Calculated properties

## EuOs2Si2 in No. 139
DFT (r2SCAN) results
theoretical density: 11.23 g/cc
formation energy ΔEcp relative to the most competing phases: -105 meV per atom
E_coh: 6.19 eV per atom
density of states at the Fermi level: 0.78 per eV per atom

## 20 µm of 3C-Al3GaN4, doped to 4e15 cm⁻³
DFT (PBEsol) results
formation energy relative to the binaries: 19.3 meV per atom

## tetragonal YOCl(001) in No. 129
r2SCAN+D4 results
valence band maximum below the vacuum level: 7.79 eV

## dolomite-type CaSn(BO3)2
DFT (PBEsol) results
enthalpy of formation: -2.48 eV per atom